Computed values

| Crystal | Space group | System | measured | Method | Remark | Result |
|---|---|---|---|---|---|---|
| h-BN | P63/mmc | Ba on B's site | - | hybrid DFT (HSE06) | the host's gap may be too narrow; not checked against measurements | transition level above valence band (0/-1) 2.10 eV; transition level below conduction band (0/-1) 3.42 eV |
| Bi-site O in free-standing BiOCl single layer | - | - | - | rev-vdW-DF2 | the same atoms are lower as another defect; such values missed their lab check | transition level above valence band (+2/0) -0.28 eV; transition level below conduction band (+2/0) 3.03 eV; transition level relative to the vacuum level (+2/0) -7.94 eV |
| MgO | Fm-3m | interstitial N | - | r2SCAN with HSE06 band edges | a lower state may be missing; the host's gap may be too narrow | transition level above valence band (+1/0) 2.48 eV; transition level below conduction band (+1/0) 4.06 eV; transition level above valence band (0/-1) 3.94 eV; transition level below conduction band (0/-1) 2.60 eV |
| excess Cd atom dissolved in fluorosilicate glass (SiOF) at 7% F | - | cell average, taking the minimum-energy configuration from each cell | - | r2SCAN+rVV10 on r2SCAN geometries | not checked against measurements; the glass is a bond-switching model | transition level above valence band (+2/+1) 1.88 eV; transition level above valence band (+1/0) 2.62 eV |
| ferroelectric orthorhombic hafnium oxide | - | Cr interstitial | - | r2SCAN with HSE06 band edges | a lower state may be missing; less sure for a partly filled d or f shell; a charge may not be stable; the host's gap may be too narrow | transition level above valence band (+3/+2) 3.67 eV; transition level below conduction band (+3/+2) 2.41 eV; transition level above valence band (+2/+1) 3.89 eV; transition level below conduction band (+2/+1) 2.20 eV |
| zinc blende Ge<sub>0.5</sub>Si<sub>0.5</sub> | - | Ga-on-Ge substitution | - | DD-RSH-CAM | may be too deep; this method missed its lab check | transition level above valence band (0/-1) 0.18 eV; transition level below conduction band (0/-1) 0.83 eV |
| tetragonal zirconia | - | Ag-on-Zr substitution | - | r2SCAN with HSE06 band edges | less sure for a partly filled d or f shell; the host's gap may be too narrow | transition level above valence band (-1/-2) 2.00 eV; transition level below conduction band (-1/-2) 3.71 eV; transition level above valence band (-2/-3) 2.64 eV; transition level below conduction band (-2/-3) 3.07 eV |
| c-silicon | - | substitutional Nb atom, spin-polarized, total moment 1 μB at charge state 0 and 2 μB at charge state -1 | Si (Fd-3m): defect level below the conduction band 0.28 eV (for Nb, acceptor, Nb implanted, junction space-charge techniques) | DD-r2SCAN | - | transition level above valence band (0/-1) 0.58 eV; transition level below conduction band (0/-1) 0.57 eV |
| C_Se defect in freestanding single-layer 2H-WSe<sub>2</sub> at −2% biaxial strain | - | - | - | r2SCAN+rVV10 | such values missed their lab check | transition level above valence band (0/-1) 1.01 eV; transition level below conduction band (0/-1) 0.75 eV; transition level relative to the vacuum level (0/-1) -4.25 eV; transition level above valence band (-1/-2) 2.18 eV; transition level below conduction band (-1/-2) -0.42 eV; transition level relative to the vacuum level (-1/-2) -3.08 eV |
| ordered Hf<sub>0.5</sub>Zr<sub>0.5</sub>O<sub>2</sub> | P-1, #2 | Cu-on-Zr substitution, chemically ordered alloy | - | r2SCAN with HSE06 band edges | less sure for a partly filled d or f shell; the host's gap may be too narrow; this method missed its lab check | transition level above valence band (-2/-3) 4.05 eV; transition level below conduction band (-2/-3) 1.33 eV |
| zinc blende gallium phosphide | - | Au-on-Ga substitution, spin-polarized, total moment 1 μB at charge state -1 and 0 μB at charge state -2 | - | HISS | this method missed its lab check | transition level above valence band (-1/-2) 1.18 eV; transition level below conduction band (-1/-2) 1.36 eV |
| zinc-blende InP | F-43m | Rh on In's site | InP (F-43m): defect level above the valence band 0.73 eV (for Rh, single acceptor, substitutional on cation site, hole trap, approximate, deep level transient spectroscopy) | hybrid DFT (HSE06) | less sure for a partly filled d or f shell | transition level above valence band (+1/0) 0.56 eV; transition level below conduction band (+1/0) 0.86 eV; transition level above valence band (0/-1) 0.90 eV; transition level below conduction band (0/-1) 0.52 eV |
| zinc blende ZnTe | - | Cu interstitial | - | hybrid DFT (HSE06) | a lower state may be missing; the guest may have taken a host atom's site; spin-orbit coupling matters here, and is left out; less sure for a partly filled d or f shell; this method missed its lab check | transition level above valence band (+1/-1) 1.92 eV; transition level below conduction band (+1/-1) 0.41 eV |
| Si on an outer site of N in free-standing monolayer MoSi2N4 | - | - | - | dielectric-dependent range-separated hybrid r2SCAN | a shallow level, mostly set by the cell's size; depends on the cell's size; such values missed their lab check | transition level above valence band (0/-1) 0.74 eV; transition level below conduction band (0/-1) 2.11 eV; transition level relative to the vacuum level (0/-1) -5.28 eV |
| indium gallium zinc oxide | R3m, #160 | Rh-on-In substitution | - | hybrid DFT (HSE06) | less sure for a partly filled d or f shell; the host's gap may be too narrow | transition level above valence band (+1/0) 1.14 eV; transition level below conduction band (+1/0) 1.89 eV |
| hafnium silicate | I4<sub>1</sub>/amd, #141 | Ge-on-Hf substitution, ground-state structure at each charge state q | - | DFT (r2SCAN) | not checked against measurements | transition level above valence band (0/-2) 3.19 eV; pressure coefficient of the transition level's height above the valence band (0/-2) 61 meV/GPa; pressure coefficient of the transition level's depth below the conduction band (0/-2) -36 meV/GPa |
| α-tellurium dioxide | P4<sub>1</sub>2<sub>1</sub>2, #92 | Cr-on-Te substitution | - | hybrid DFT (HSE06) | less sure for a partly filled d or f shell; the host's gap may be too narrow; this method missed its lab check | transition level above valence band (+2/+1) 0.62 eV; transition level below conduction band (+2/+1) 3.59 eV; transition level above valence band (+1/0) 0.96 eV; transition level below conduction band (+1/0) 3.24 eV; transition level above valence band (0/-1) 1.30 eV; transition level below conduction band (0/-1) 2.91 eV |
| α-alumina | - | N interstitial | - | r2SCAN with HSE06 band edges | a lower state may be missing; the guest may have taken a host atom's site; the host's gap may be too narrow | transition level above valence band (-1/-3) 5.13 eV; transition level below conduction band (-1/-3) 2.98 eV |
| rhombohedral antimony telluride | - | Mg-on-Sb substitution | - | HSE06 + a hydrogenic model with r2SCAN's band mass | an unsure finite-size correction; spin-orbit coupling matters here, and is left out; this method missed its lab check | transition level above valence band (0/-1) 0.00 eV; transition level below conduction band (0/-1) 0.43 eV |
| zinc blende gallium arsenide | - | F-on-As substitution | - | r2SCAN with HSE06 band edges | spin-orbit coupling matters here, and is left out | transition level above valence band (+2/0) 0.45 eV; transition level below conduction band (+2/0) 0.91 eV |
| Al<sub>7</sub>BN<sub>8</sub> | Cm, #8 | Cl interstitial, chemically ordered alloy | - | DD-RSH-CAM | a lower state may be missing; the guest may have taken a host atom's site; this method missed its lab check | transition level above valence band (+3/+2) 1.12 eV; transition level below conduction band (+3/+2) 4.80 eV; transition level above valence band (+2/+1) 1.97 eV; transition level below conduction band (+2/+1) 3.95 eV; transition level above valence band (+1/-1) 3.63 eV; transition level below conduction band (+1/-1) 2.28 eV |
| Ta substitution at W paired with a neighbouring H adatom, free-standing 2D 2H-WS<sub>2</sub> | - | - | - | dielectric-dependent range-separated hybrid r2SCAN | the same atoms are lower as another defect; such values missed their lab check | transition level above valence band (0/-1) 2.58 eV; transition level below conduction band (0/-1) 0.34 eV; transition level relative to the vacuum level (0/-1) -3.85 eV |
| substitutional P on the Se site of freestanding single-layer Janus MoSSe (2H phase) | - | - | - | r2SCAN+rVV10 | such values missed their lab check | transition level above valence band (+1/0) -0.28 eV; transition level below conduction band (+1/0) 1.95 eV; transition level relative to the vacuum level (+1/0) -6.16 eV; transition level above valence band (0/-1) 0.53 eV; transition level below conduction band (0/-1) 1.14 eV; transition level relative to the vacuum level (0/-1) -5.35 eV |
| cubic SrTiO3 | Pm-3m | Ni on Sr's site | - | G₀W₀@r2SCAN + r2SCAN relaxation energies | less sure for a partly filled d or f shell; the host's gap is unsure; not converged with the cell's size; not checked against measurements | transition level above valence band (+2/+1) 0.46 eV; transition level above valence band (+1/0) 1.56 eV |